Calculated properties

DFT-HSE06 predicts that a regular Si-Si bond with added 2 H near the interface of SiO2 on Si(001) (model 2) (1.9 angstroms inside the silicon from interface 1) (remark: one site in one model) has a M_tot (spin) for charge state +2 of 0.00 μB. r²SCAN+rVV10 gives Si(nPr)(OMe)3 adsorbed on bare TiN(100) (coverage 0.56 × 10¹⁴ cm⁻², molecular state) an E_def,surf of 0.72 eV, a deformation energy of the adsorbate of 4.07 eV, an adsorbate-surface interaction energy E_int at the adsorbed geometry of -7.07 eV and an E_ads,nl (nonlocal dispersion part of the adsorption energy) of -0.90 eV. scalar-relativistic LDA predicts that an isolated Au⁰–Hg⁰ atom pair (state: lowest found, energy reference: free atoms) (remark: not checked against measurements) has an interaction energy at a separation of 0.45 Å of 8210.9 eV, an interaction energy at a separation of 0.5 Å of 5702.0 eV, an interaction energy at a separation of 0.6 Å of 2979.3 eV, an interaction energy at a separation of 0.7 Å of 1675.2 eV, an interaction energy at a separation of 0.8 Å of 983.1 eV and an interaction energy at a separation of 0.9 Å of 597.5 eV. B3LYP-D4/C-PCM with no outer waters gives [FeF4(H2O)2]- in aqueous media (octahedral sextet, five unpaired electrons) a min. bond length (Fe-F) of 1.892 angstrom, a max. Fe-F bond distance of 1.909 angstrom and a Fe–O(water) bond distance of 2.248 angstrom. ωB97M-V//ωB97X-D3(BJ) gives the gas-phase dissociative ionization e⁻ + Se(OH)(OMe) → Se(OMe) + OH⁺ + 2 e⁻ (remark: not checked against measurements) an Eth (thermochemical, 0 K) of 15.82 eV. r²SCAN + Landauer transport predicts that the Au(111) (A1)/Ru(0001) (A3) heterojunction (stacking from bottom to top, 13:16 coincidence cell, strain ≤ 1.4%, close-packed rows rotated by 14° from one crystal to the next) (remark: this method missed its lab check; an idealized interface) has a resistance-area product of 1.36 fΩ m², a mean probability of electron backscattering into the lower Au for incidence from that side of 47.7 %, a mean reflection coefficient for electrons arriving from the top Ru layer of 73.8 % and a conductance per area from the Landauer formula of 0.4463 ×10¹⁵ S/m². DFT-HSE06 gives a divacancy (V2) in diamond cubic Si (charge +1, spin 1/2, about C2h symmetry, nucleus: Si with 4 Si at 2.35 to 2.37 Å, 5.91 Å from the atom with the most spin, mean of 4 alike) (remark: the ground state is unsure; not the lowest state that a search found; the isotropic part lacks core polarization) a ²⁹Si A-tensor principal component of least magnitude of -6.29 MHz, a ²⁹Si hyperfine parameter A2 (principal values ordered by magnitude) of -6.83 MHz and a ²⁹Si principal hyperfine coupling constant of largest magnitude of -10.4 MHz. r²SCAN+rVV10 predicts that a shorted capacitor of tetragonal (P4mm) BaTiO3 (001) between Pt(001) electrodes (16 cation planes thick, ending in TiO2 below and BaO above, fcc Pt strained to fit the film, abrupt single-domain model, polarized toward the top interface, planes counted from the interface that the polarization points away from) (remark: not checked against measurements) has an average Bader charge of the cations in cation plane 13 of 2.28 e, an average Bader charge of the cations in cation plane 14 of 1.57 e, an average Bader charge of the cations in cation plane 15 of 2.27 e and an average Bader charge of the cations in cation plane 16 of 1.55 e. transition-state theory on optB88-vdW//r²SCAN+rVV10 gives bis(tert-butylimido)bis(dimethylamido)molybdenum adsorbed on a full inhibitor layer of (dimethylamino)trimethylsilane (bound by SiMe3(NMe2) + H* → SiC3H9* + C2H7N; 2.8 per nm²) on amorphous SiO2 with 4.1 OH per nm² (1.45 nm² cell) (remark: not checked against measurements; one patch of a glass that a learned potential made; the slab has a lower form; with estimated vibrations) a log10 of the rate coefficient for molecular desorption in s⁻¹ at 150 °C of 9.0, a log10 of the rate coefficient for molecular desorption in s⁻¹ at 250 °C of 11.1 and a log10 of the rate coefficient for molecular desorption in s⁻¹ at 350 °C of 12.5. RPBE on r²SCAN+rVV10 geometries gives single Ga atom on freestanding 1H-WSe2 monolayer with an Se divacancy formed by removing the top and bottom Se atoms of one column (remark: the same calculation in r2SCAN+rVV10 missed its lab check) an Eb at the lowest-energy site, relative to the free atom (positive = bound) of 1.51 eV, an energy of the transition state for crossing the sheet, with the free atom as zero of 1.17 eV, an energy at the most stable site relative to an adatom on the pristine sheet of -1.33 eV and a ΔETS for passing through the sheet (ref. adatom on pristine sheet) of 1.36 eV. rev-vdW-DF2 on r²SCAN+rVV10 geometries gives the reaction Hf-O + HBr → Hf-Br + H-O of one molecule with one Hf-O bond in amorphous phase of HfO2 (one bond chosen for a low-lying TS, d(Hf–O) = 2.21 Å, ∠Hf–O–Hf = 93° and 122° from this bond, 7 O on the attacked Hf, 3 Hf on the leaving O) (remark: the same calculation in r2SCAN+rVV10 missed its lab check on reaction energies; a learned potential made the glass; other bonds change too; the search is unsure in glasses with a metal; the molecule splits at another bond first; the attacked bond doesn't fully break) a ΔrE relative to the infinitely separated molecule and glass, negative if exoergic of 1.37 eV. ωB97M-V//r²SCAN+rVV10 predicts that the reaction N-H* + HfCp2Me2 → N-Hf(C5H5)Me2* + CpH (HfCp2Me2 = bis(cyclopentadienyl)dimethylhafnium) on amorphous Si3N4 with 4.3 NH2 and 4.3 NH per nm² (1.16 nm² cell) (remark: not checked against measurements; its edge-sharing tetrahedra may be unusually reactive; one patch of a glass that a learned potential made; the slab has a lower form) has an energy of the adsorbed products relative to the separated reactants of 0.03 eV, a ΔE, separated reactants → separated products of 0.47 eV and a desorption energy of the gaseous by-product of 0.44 eV. DFT-r2SCAN gives a Ga atom (bonded to 4 O; 2.90 Å from the defect) at an O vacancy (charge +2; the missing O was bonded to 1 Ga and 2 Zn; nearest metals Ga at 1.9 Å, Zn at 2.9 Å, Ga at 2.9 Å, Zn at 3.0 Å and Zn at 3.1 Å) in Ga-Zn-O in the amorphous phase (Ga:Zn at. ratio 2:1) (remark: not checked against measurements; a learned potential made the glass; without the cell's charged background, about 0.2 eV higher per unit of positive charge; with the core hole its sign may differ) an initial-state gallium 1s core-electron binding energy minus its mean value in the film without defects of 0.28 eV and an initial-state Ga 1s core-level binding energy shift relative to the same atom in the defect-free structure of -0.03 eV. DFT-HSE06 predicts that isolated fluorine adatom on an unsupported 2H-WSe2 monolayer (remark: such sites, shapes and spins missed their lab check) has a M_tot (spin only, q = +1) of 0.0 μB, a shortest F–Se bond length, charge state +1 of 1.75 angstrom, a F atom height h relative to the outer atomic plane of the sheet at charge +1 of 1.49 angstrom, a net Bader charge of F in the +1 charge state of -0.60 e, a M_tot (spin only, q = 0) of 1 μB and a shortest F–Se bond length, charge state 0 of 1.99 angstrom. DD-PBE0 gives hydrogen interstitial (H_i) in amorphous In-Zn oxide with In:Zn = 2:1 (EF at the CBM, referenced to ½H2) (remark: a learned potential made the glass; not checked against measurements; some of its traps are shallow in r2SCAN, and may ionise in a larger cell) a standard deviation of the formation energy over sites, charge state -1 of 0.57 eV and a standard deviation of the formation energy over sites in charge state -1 (only hydride configurations counted for charge -1) of 0.39 eV. PBEsol + SOC + Landauer transport predicts that the Σ11 (441)/(-2-25)[1-10] asymmetric tilt grain boundary in fcc Au (remark: the same calculation in r2SCAN missed its lab check; a lower structure may exist; may depend on the cell's size) has a resistance-area product of 0.227 fΩ m², a mean probability of electron backscattering into the (441) grain for incidence from that grain of 17.4 %, a mean probability of electron backscattering into the (-2-25) grain for incidence from that grain of 15.9 % and a conductance per area from the Landauer formula of 0.7348 ×10¹⁵ S/m². HSE06-D3//r²SCAN+rVV10 gives SiH2(NHtBu)2 adsorbed on Ge(100)-(2×1), with one Cl on each dimer atom (coverage 0.39 × 10¹⁴ cm⁻², molecular state) (remark: not checked against measurements) an adsorption energy, defined as E(adsorbate/surface) − E(surface) − E(free adsorbate) of -0.54 eV. PBEsol on HSE06 geometries predicts that Cu on Al's site in α-Al2O3 in R-3c (charge 0, spin 1, about C3 symmetry, nucleus: Cu with 6 O at 1.93 to 2.00 Å, part of the defect and with the most spin) has a Voronoi spin population of the atom of 0.931 electrons. r²SCAN + Boltzmann transport with a constant mean free path gives LaAg2Si2 in I4/mmm (r2SCAN structure) (remark: this method missed its lab check) an apparent carrier density 1/(e·abs(⟨RH⟩)) at 295 K of 1.56 ×10²² cm⁻³ and a Hall mobility per nanometre of carrier mean free path (T = 295 K) of 1.95 cm²/Vs. rev-vdW-DF2 predicts that the RuO4/Ru(0001) adsorption system (remark: some starts fell apart, so it may be short-lived) has a ΔZPE of adsorption of -0.04 eV, a net Bader charge of the adsorbate of -2.16 e, a Δφ on adsorption at 1.02 nm² per adsorbate of 0.13 eV and a highest adsorbate normal-mode frequency (harmonic approximation) of 652 cm⁻¹. LAK + Boltzmann transport with a constant relaxation time predicts that In3Te4 in R-3m (r2SCAN-optimized geometry) (remark: the same calculation in r2SCAN missed its lab check on Hall coefficients for a constant mean free path; without dispersion, so weakly bound layers or chains may lie too far apart; so anisotropic that a polycrystal's value can lie far from the mean) has an ordinary Hall coefficient R0 at 295 K in a weak field parallel to a (negative for electron-like carriers) of -22.4 ×10⁻¹⁰ m³/C, a low-field ordinary RH (295 K, H ∥ c) of -13.7 ×10⁻¹⁰ m³/C and an ordinary ⟨RH⟩ (295 K, B → 0, orientation average) of -19.5 ×10⁻¹⁰ m³/C. DD-r²SCAN predicts that a vacancy of O next to a vacancy of O in beta-Ga2O3 in C2/m (on the O site with 3 Ga neighbours at a mean 1.87 Å and the O site with 3 Ga neighbours at a mean 1.87 Å, net spin 1 μB at charge +1 and 0 μB at charge 0, in a metastable form at charge +1) (remark: one charge is never the lowest (negative U); the host also self-traps holes; such values missed their lab check) has a vertical optical emission energy, defect to valence band, charge 0 before capture of 1.37 eV and a vertical photoionization energy for hole emission from charge state +1 of 4.22 eV. r²SCAN+rVV10 predicts that the etch step *TiCl2 + *Cl → TiCl3(g) (the Ti is an adatom, and takes Cl from the terrace) on Ti(0001) with its terrace covered by 5.1 Cl per nm² (1.19 nm² supercell) (remark: r2SCAN+rVV10's magnetism here may be an artefact) has an interatomic Ti-Cl distance in the activated complex (bond made by the reaction) of 3.03 angstrom, a Ti–Cl separation at the saddle point (shortest of 3 bonds broken in the reaction) of 2.44 angstrom, a Ti–Cl separation at the saddle point (longest of 3 bonds broken in the reaction) of 4.65 angstrom and a lower bound on the magnitude of the transition-state imaginary frequency of 52 cm⁻¹. DFT-r2SCAN gives nitrogen impurity at the CSL Σ5 (210)[001] symmetric tilt boundary in fcc copper (site of lowest segregation energy, one solute atom per 0.86 nm²) a smallest N-Cu spacing around the N solute of 1.94 angstrom, an atoms-in-molecules (AIM) charge of the N solute atom of -1.24 e and a Voronoi polyhedral volume of the N solute atom of 7.9 Å^3.